Simulation summary

1. monoclinic In3Cu5O4 (space group Cm), P = 1.5 GPa: PBE (remark: doubtful) density of electronic states g(E) within roughly 0.4 eV on either side of the Fermi level 0.197 states/eV per atom
2. monoclinic TaZrSe4 (space group P2/m): AM05 calculated electronic band gap 0.00 eV
3. scheelite-type HfGeO4: SevenNet-l3i5 (machine-learned potential) formation enthalpy -2.60 eV/atom
4. tetragonal GaGe (space group I-4m2): SevenNet-0 (machine-learned potential) atomic volume 19.1 Å³ per atom
5. Mo3ReS8 (space group P-6m2), +0.8% biaxial strain in the (0001) plane: PBE+D3(BJ) atomic volume 17.4 Å³ per atom
6. face-centered cubic Sn: rev-vdW-DF2 bulk modulus B 43 GPa; vs expt.: Sn (I41/amd): bulk modulus 54.2 GPa (isothermal)
7. orthorhombic In2AlNAs2 (space group Imm2), under +3.6% shear between [001] and [010]: LDA density of electronic states g(E) within roughly 0.2 eV on either side of the Fermi level 0.090 states/eV per atom, energy relative to the unstrained structure 3.428 meV/atom, shearing stress (τ) 1.471 GPa
8. AlBNSb (space group P3m1): rVV10 atomic volume 16.0 Å³ per atom